First-principles data

formula  symmetry  system  functional  result
FrLuO2  P63/mmc  -  r2SCAN+D3(BJ)-ATM  lowest zone-center optical phonon frequency (negative if imaginary) 33.55 1/cm; average high-frequency dielectric constant 4.161; n∞ (orientational average) 2.040; birefringence (ne − no) -0.075
Sr₂ZrPbO₆  Pm  -  PBEsol  electron band mass 0.64 m_0
CdZn₃S₃Se  R3m  +4.5% shear strain between [0001] and [11-20]  vdW-DF-cx  total energy per atom referenced to zero strain 2.639 meV atom⁻¹; tangential stress 0.833 GPa
cadmium telluride  -  +1% biaxial strain in the (110) plane  PET-OMAD-S+D3(BJ) (machine-learned potential)  total energy per atom referenced to zero strain 1.404 meV atom⁻¹; mean biaxial stress (tension positive) 0.668 GPa